[GGA-PBEsol] In2Al2PSb3 (P-4m2): formation energy = -0.10 eV per atom
[HSE06] orthorhombic Sc3PS2 (Immm): formation energy = -1.98 eV per atom
[MACE-MPA-0 (machine-learned potential)] tetragonal CeCuOTe (P4/nmm): formation energy = -1.86 eV per atom
[LDA] rhombohedral Ga3Al2N3As2 (R3m) (remark: doubtful: it includes the strain energy of another functional's geometry): formation energy = -0.48 eV per atom
[PET-OMat-S (machine-learned potential)] orthorhombic Ti2TaAl9 (Fmmm): formation energy = -0.37 eV per atom
[optB86b-vdW] Ta2NbN3 (Amm2): formation energy = -1.35 eV per atom
[GGA-PBEsol] tetragonal ZrRh2Ni (P4/mmm): formation energy = -0.62 eV per atom
[LDA] tetragonal HfTiIr2Zn2Ga2 (P-4m2) (remark: doubtful: it includes the strain energy of another functional's geometry): formation energy = -0.53 eV per atom
[r²SCAN] rhombohedral BeCd3TeSe3 (R3m): formation energy = -0.69 eV per atom
[vdW-DF-cx] monoclinic Fe2Bi2O7 (C2/m): formation energy = -1.16 eV per atom
[HSE06] rhombohedral HgMg4STe4 (R3m): formation energy = -0.95 eV per atom
[optB88-vdW] rhombohedral Ta2W4Ru (R-3m) (remark: doubtful: it includes the strain energy of another functional's geometry): formation energy = -0.09 eV per atom
[OFR2] rhombohedral ZrTiN2 (R-3m): formation energy = -1.94 eV per atom
[GGA-PBEsol] orthorhombic Ni5In (Cmmm): formation energy = -0.03 eV per atom
[SevenNet-0 (machine-learned potential)] tetragonal CsKTl2Pb2 (P4mm): formation energy = -0.17 eV per atom
[MS-B86bl] monoclinic Zr2N2O (C2/m) (remark: doubtful: it includes the strain energy of another functional's geometry): formation energy = -2.01 eV per atom
[LDA] hexagonal WMoS4 (P-6m2) (remark: doubtful: it includes the strain energy of another functional's geometry): formation energy = -1.07 eV per atom
[GGA-PBEsol] K3NaMoWO8 (P3m1): formation energy = -2.16 eV per atom
[PET-OMat-S (machine-learned potential)] Y2Co3Ge (R-3m): formation energy = -0.37 eV per atom
[r²SCAN] tetragonal AgCuZnSiS4 (I-4): formation energy = -0.63 eV per atom
[LAK] monoclinic Mg2TaO3 (C2/m) (remark: doubtful: it includes the strain energy of another functional's geometry): formation energy = -2.18 eV per atom
[PBEsol+D3(BJ)-ATM] tetragonal Cs2SnCl4I2 (I4/mmm): formation energy = -1.59 eV per atom
[LDA] In5GaAsP3Sb2 (P1): formation energy = -0.16 eV per atom
[rev-vdW-DF2] rhombohedral TiNb3Ru (R3m): formation energy = -0.19 eV per atom